First-principles data

L1_2 Al3Sc(111) homojunction at an interfacial O coverage of 3.5 atoms nm⁻², stack order bottom → top, close-packed atomic rows parallel, both electrodes aligned by DFT-r2SCAN (remark: an idealized interface) => net Bader charge per unit area of the O -6.3 e/nm²
MnP-type NiSi(010)–O–MnP-type NiSi(010) junction with 3.5 O atoms per nm², written bottom/top, parallel close-packed rows by DFT-r2SCAN (remark: an idealized interface; a lower structure may exist) => net Bader charge per unit area of the O -6.0 e/nm²
Mo-Mo contact between bcc (110) faces with interfacial O at 10.7 at/nm², written bottom/top, parallel close-packed rows by DFT-r2SCAN (remark: an idealized interface) => net Bader charge per unit area of the O -12.7 e/nm²
the bcc W(110) / 45.8 O atoms per nm² / bcc W(110) junction, listed from the bottom up, close-packed rows parallel by DFT-r2SCAN (remark: an idealized interface; a lower structure may exist) => net Bader charge per unit area of the O -48.7 e/nm²
face-centred cubic Ir(111) / O / face-centred cubic Ir(111) stack with O at 3.5 × 10¹⁴ cm⁻², stack order bottom → top, close-packed atomic rows parallel, both electrodes aligned by DFT-r2SCAN (remark: an idealized interface) => net Bader charge per unit area of the O -2.9 e/nm²
the CsCl-type NiAl(110) / 15.5 O atoms per nm² / CsCl-type NiAl(110) junction, listed from the bottom up, close-packed rows parallel by DFT-r2SCAN (remark: an idealized interface; a lower structure may exist) => net Bader charge per unit area of the O -27.3 e/nm²
the C40 TaSi2(0001) / 6.7 O atoms per nm² / C40 TaSi2(0001) junction, listed from the bottom up, close-packed rows parallel by DFT-r2SCAN (remark: an idealized interface; a lower structure may exist) => net Bader charge per unit area of the O -10.5 e/nm²
layer of oxygen (15.5 atoms/nm²) sandwiched between two (110) surfaces of C11b-type MoSi2, written bottom/top, parallel close-packed rows by DFT-r2SCAN (remark: an idealized interface; a lower structure may exist) => net Bader charge per unit area of the O -25.3 e/nm²
the CsCl-type IrAl(110) / 3.2 O atoms per nm² / CsCl-type IrAl(110) junction, listed from the bottom up, close-packed rows parallel by DFT-r2SCAN (remark: an idealized interface) => net Bader charge per unit area of the O -5.2 e/nm²
the Si-terminated fluorite CoSi2(111) / 8.2 O atoms per nm² / Si-terminated fluorite CoSi2(111) junction, listed from the bottom up, close-packed rows parallel, the two leads aligned by DFT-r2SCAN (remark: an idealized interface; a lower structure may exist) => net Bader charge per unit area of the O -13.8 e/nm²
bcc Mo(110) / 14.2 O atoms per nm² / bcc W(110) junction, layers bottom-up, max. strain 0.3%, close-packed directions parallel by DFT-r2SCAN (remark: an idealized interface) => net Bader charge per unit area of the O -16.7 e/nm²
the fcc Cu(111) / 14.9 O atoms per nm² / hcp Ru(0001) junction, listed from the bottom up, matched at 13:12 surface cells, strained by up to 1.4%, each crystal's close-packed rows turned from the last one's by 16° by DFT-r2SCAN (remark: an idealized interface) => net Bader charge per unit area of the O -14.3 e/nm²